Al$_{5}$InAs$_{6}$ (space group P$\bar{3}$1m, no. 162), -3% uniaxial strain parallel to [1$\bar{1}$00]; PET-OMat-S (machine-learned potential); lowest zone-center optical phonon frequency (negative if imaginary) 56.76 cm^-1
La4Al2O (space group I4/mmm); SevenNet-0 (machine-learned potential); lowest zone-center optical phonon frequency (negative if imaginary) -84.16 cm^-1